Crystal, Symmetry, Case, Method, Remark, CBM effective mass [m_e]
Ruddlesden-Popper ZrBa2O4, -, +3% shear strain between [001] and [100], DFT-LDA, doubtful, 0.50
ZrSn2SSe5, P3m1, -, r2SCAN+rVV10, -, 0.44
Al2HgO4, P-42m, -, MS-PBEl, -, 0.30
Cd3MgS2Te2, Pmm2, -0.8% biaxial strain in the (100) plane, r²SCAN, -, 0.15
CAl4Cl6O, R3m, -, DFT-LDA, -, 0.86
SrSbAsO6, P312, -, GGA-PBEsol, -, 0.41
LiCd2GaS4, I-4, -, HSE, -, 0.23
ScAgV2O7, C2, -, r²SCAN, -, 2.00
K3Au2Br5, I4/mmm, -, r²SCAN, doubtful: the gap is so narrow that the bands may be inverted, 0.32
magnesium metagermanate, P21/m, at 4 GPa, OFR2, -, 0.37
calcium thiosilicate, P21/m, on the lattice of Sr2SiS4, GLLB-SC, -, 0.94
PdGeS2Se, C2/m, -, rev-vdW-DF2, -, 0.36
orthorhombic KCNS, -, -, r²SCAN, doubtful, 0.86
GaCsTe2, Ama2, -, r²SCAN, -, 0.76
lithium oxide, Pnma, +3% biaxial strain in the (100) plane, r²SCAN, -, 0.81
tin(IV) fluoride, C2/c, -, HSE06+D3, -, 0.45
C3H5As3O8, Cmc21, -, r2SCAN+D3(BJ), -, 0.97
CS2, Cmce, at 1.5 GPa, r2SCAN+D3(BJ), doubtful, 0.77
cubic bismuth stannate, -, "+2% biaxial strain in the (110) plane, other dimensions held", HLE16, -, 3.34
SbS2, C2/m, +1.5% biaxial strain in the (001) plane, DFT-LDA, -, 0.76
K2H4SnS2O10, P-1, -, GGA-PBEsol, doubtful, 1.90
CaSn2Te3, P-3m1, +2% biaxial strain in the (0001) plane, DFT-LDA, -, 0.15
CaPO3, R-3, -, r2SCAN+D3(BJ), -, 0.44
BeZn2Se2Te, P3m1, -, DFT-LDA, -, 0.12